Computed values

Calculations on Sn5TeSe4 (C2/m) with HSE06 + spin-orbit coupling yield a undoped Seebeck coefficient (best conducting, 900 K) of 0 μV/K. With r²SCAN + spin-orbit coupling, we obtain for TeSe2 (P-3m1) (remark: The undoped crystal's own electrons and holes change the coefficient by 10 μV/K or more up to 10¹⁹ per cm³ at 300 K, up to 10²⁰ at 600 K and up to 10²⁰ at 900 K, and the second set's often at heavier doping and lower temperature too. Those values hang on the gap, and on giving electrons and holes the same relaxation time. r2SCAN usually makes a gap too narrow. HSE06 gives these bands a gap of 0.15 eV) a undoped Seebeck coefficient (300 K) of 6 μV/K. With r²SCAN + spin-orbit coupling, we obtain for MoNiP2 (P6_3/mmc) (remark: The undoped crystal's own electrons and holes change the coefficient by 10 μV/K or more up to 10²¹ per cm³ at 300 K, up to 10²¹ at 600 K and up to 10²¹ at 900 K, and the second set's often at heavier doping and lower temperature too. Those values, of which some even have their sign reversed, hang on the overlap, and on giving electrons and holes the same relaxation time. r2SCAN can close a real gap. HSE06 gives these bands no gap) a undoped Seebeck coefficient (300 K) of -1 μV/K, a undoped Seebeck coefficient (600 K) of -3 μV/K and a undoped Seebeck coefficient (900 K) of -5 μV/K. With HSE06 + spin-orbit coupling, we obtain for Sr2AuP (P21/m) a undoped Seebeck coefficient (600 K) of -466 μV/K and a undoped Seebeck coefficient (900 K) of -326 μV/K. Calculations on Zr2NiRuSb2 (I-42d) with r²SCAN + spin-orbit coupling (remark: The undoped crystal's own electrons and holes change the coefficient by 10 μV/K or more up to 10¹⁸ per cm³ at 600 K and up to 10¹⁹ at 900 K, and the second set's often at heavier doping and lower temperature too. Those values, of which some even have their sign reversed, hang on the gap, and on giving electrons and holes the same relaxation time. HSE06 gives these bands a gap of 0.83 eV) yield a undoped Seebeck coefficient (300 K) of 3 μV/K. Calculations on Sb2TeSe2 (R-3m) with r²SCAN + spin-orbit coupling (remark: The undoped crystal's own electrons and holes change the coefficient by 10 μV/K or more up to 10¹⁹ per cm³ at 600 K and up to 10²⁰ at 900 K, and the second set's often at heavier doping and lower temperature too. Those values, of which some even have their sign reversed, hang on the gap, and on giving electrons and holes the same relaxation time. r2SCAN usually makes a gap too narrow. HSE06 gives these bands a gap of 0.50 eV) yield a undoped Seebeck coefficient (300 K) of -179 μV/K, a undoped Seebeck coefficient (600 K) of -57 μV/K and a undoped Seebeck coefficient (900 K) of -29 μV/K. Calculations on GeSeS (P21/c) with r²SCAN + spin-orbit coupling yield a undoped Seebeck coefficient (900 K) of -528 μV/K. With HSE06 + spin-orbit coupling, we obtain for InSb3S6 (P2_1/m) a undoped Seebeck coefficient (third, 900 K) of 217 μV/K. Calculations on Ba2Zn2Sb2O (P63/mmc) with r²SCAN + spin-orbit coupling (remark: The undoped crystal's own electrons and holes change the coefficient by 10 μV/K or more up to 10¹⁹ per cm³ at 900 K, and the second set's often at heavier doping and lower temperature too. Those values hang on the gap, and on giving electrons and holes the same relaxation time. r2SCAN usually makes a gap too narrow. HSE06 gives these bands a gap of 0.85 eV) yield a undoped Seebeck coefficient (300 K) of 152 μV/K. Calculations on Ti7Sn3O20 (Cmmm) with r²SCAN + spin-orbit coupling yield a undoped Seebeck coefficient (900 K) of -124 μV/K. With HSE06 + spin-orbit coupling, we obtain for Ba2P7Cl (P2_1/m) a undoped Seebeck coefficient (900 K) of 84 μV/K. With r²SCAN + spin-orbit coupling, we obtain for CuTaS3 (Pnma) (remark: The undoped crystal's own electrons and holes change the coefficient by 10 μV/K or more up to 10¹⁹ per cm³ at 600 K and up to 10²⁰ at 900 K, and the second set's often at heavier doping and lower temperature too. Those values, of which some even have their sign reversed, hang on the gap, and on giving electrons and holes the same relaxation time. r2SCAN usually makes a gap too narrow) a undoped Seebeck coefficient (c, 300 K) of 4 μV/K. With r²SCAN + spin-orbit coupling, we obtain for Cs2GeSe4 (C2/m) a undoped Seebeck coefficient (best conducting, 900 K) of 341 μV/K and a undoped Seebeck coefficient (third, 900 K) of -489 μV/K. With HSE06 + spin-orbit coupling, we obtain for Ca2MgBi2 (Cmc21) a undoped Seebeck coefficient (600 K) of 8 μV/K. Calculations on TlScS2 (P6_3/mmc) with HSE06 + spin-orbit coupling yield a undoped Seebeck coefficient (a, 600 K) of 60 μV/K and a undoped Seebeck coefficient (c, 600 K) of 969 μV/K. Calculations on sulphotsumoite (Bi3Te2S) with HSE06 + spin-orbit coupling yield a undoped Seebeck coefficient (a, 300 K) of 73 μV/K, a undoped Seebeck coefficient (a, 600 K) of 29 μV/K, a undoped Seebeck coefficient (a, 900 K) of 7 μV/K, a undoped Seebeck coefficient (c, 300 K) of -29 μV/K, a undoped Seebeck coefficient (c, 600 K) of -140 μV/K and a undoped Seebeck coefficient (c, 900 K) of -163 μV/K. With HSE06 + spin-orbit coupling, we obtain for BaIn2As2 (P2/m) a undoped Seebeck coefficient (third, 300 K) of -707 μV/K. With HSE06 + spin-orbit coupling, we obtain for alpha-PbO2 a undoped Seebeck coefficient (a, 300 K) of -349 μV/K, a undoped Seebeck coefficient (a, 600 K) of -177 μV/K, a undoped Seebeck coefficient (a, 900 K) of -131 μV/K, a undoped Seebeck coefficient (b, 300 K) of -159 μV/K, a undoped Seebeck coefficient (b, 600 K) of -111 μV/K and a undoped Seebeck coefficient (b, 900 K) of -105 μV/K. With HSE06 + spin-orbit coupling, we obtain for tetradymite-type Sb2Te2Se (R-3m) a undoped Seebeck coefficient (a, 900 K) of -36 μV/K. Calculations on BaSrMgP2 (Cmc2_1) with HSE06 + spin-orbit coupling yield a undoped Seebeck coefficient (c, 900 K) of 61 μV/K. Calculations on Cu2TiS3 (C2/m) with r²SCAN + spin-orbit coupling (remark: The undoped crystal's own electrons and holes change the coefficient by 10 μV/K or more up to 10¹⁹ per cm³ at 600 K and up to 10²⁰ at 900 K, and the second set's often at heavier doping and lower temperature too. Those values hang on the gap, and on giving electrons and holes the same relaxation time. r2SCAN usually makes a gap too narrow) yield a undoped Seebeck coefficient (best conducting, 300 K) of -43 μV/K, a undoped Seebeck coefficient (best conducting, 900 K) of -24 μV/K, a undoped Seebeck coefficient (second, 600 K) of 15 μV/K and a undoped Seebeck coefficient (second, 900 K) of -4 μV/K. With r²SCAN + spin-orbit coupling, we obtain for WO3 (Pbcm) a undoped Seebeck coefficient (a, 900 K) of 83 μV/K. Calculations on BeAs2 (P2_1/c) with HSE06 + spin-orbit coupling yield a undoped Seebeck coefficient (600 K) of 73 μV/K. Calculations on YBiSe3 (P2_1/m) with r²SCAN + spin-orbit coupling (remark: The undoped crystal's own electrons and holes change the coefficient by 10 μV/K or more up to 10¹⁸ per cm³ at 900 K, and the second set's often at heavier doping and lower temperature too. Those values hang on the gap, and on giving electrons and holes the same relaxation time. r2SCAN usually makes a gap too narrow. HSE06 gives these bands a gap of 1.04 eV) yield a undoped Seebeck coefficient (second, 900 K) of 1 μV/K.